Computed values

[PBEsol] InGa6P3As4 (P1), neutral Ga vacancy (site 6 of 6), supercell size: 28 atoms, reference: pure elements: formation energy = 3.5 eV
[r2SCAN+rVV10] Nb2Co3Cu (R-3m), neutral Cu vacancy, supercell size: 24 atoms, reference: pure elements (remark: doubtful: it includes the strain energy of another functional's geometry): formation energy = -0.3 eV